DFT results

formula; symmetry; case; theory; result
MnPtAg intermetallic; I4mm; -; PBEsol; lowest q = 0 optical phonon frequency ν_opt (minus sign if imaginary) 132.2 cm-1
NbW₂Mo₉ intermetallic; Immm; -0.75% biaxial strain in the (010) plane; PET-OMat-S (machine-learned potential); lowest q = 0 optical phonon frequency ν_opt (minus sign if imaginary) 130.5 cm-1
Ag₇Sn intermetallic; Fm-3m; +1.5% biaxial strain in the (111) plane, other dimensions held; GFN1-xTB (tight binding); lowest q = 0 optical phonon frequency ν_opt (minus sign if imaginary) 63.07 cm-1
Rb2NaBeF6; Fm-3m; -; HSE06; lowest q = 0 optical phonon frequency ν_opt (minus sign if imaginary) 97.82 cm-1
PdGa₃ intermetallic; Cmcm; -; PET-OMat-S (machine-learned potential); lowest q = 0 optical phonon frequency ν_opt (minus sign if imaginary) 16.14 cm-1
yttrium palladium arsenide YPdAs; F-43m; on the lattice of YPdSb; PBEsol; lowest q = 0 optical phonon frequency ν_opt (minus sign if imaginary) 115.0 cm-1
lanthanum sodium sulfide LaNaS₂; R3m; -; PBEsol; "lowest q = 0 optical phonon frequency ν_opt (minus sign if imaginary) 85.21 cm-1; mean high-frequency relative permittivity 5.239; zero-frequency electronic refractive index (directional average) 2.289; birefringence Δn (ne − no) -0.291"
GaAlIn₂As₂Sb₂; Pm; -3% biaxial strain in the (001) plane; PBEsol; lowest q = 0 optical phonon frequency ν_opt (minus sign if imaginary) 36.44 cm-1